Calculated properties

## ZrHf2S6, sheet
hybrid DFT (HSE06) results
conduction band minimum below the vacuum level: 5.14 eV

## Nb₃TiO₈ (010) surface [No. 65], thickness t = 3.5 Å
PW91 results
remark: doubtful: it includes the strain energy of another functional's geometry
γ_surf: 1.14 J m⁻²

## In₂NP (11-20) surface [No. 156], thickness t = 5.7 Å
PBE+D3(BJ) results
remark: doubtful: it includes the strain energy of another functional's geometry
γ_surf: 0.78 J m⁻²

## ZrTa5C6 [P-3m1], neutral Ta vacancy (site 1 of 3), 48-atom cell
DFT (r2SCAN) results
density of electronic states g(E) within roughly 0.4 eV on either side of the Fermi level: 0.248 states/eV per atom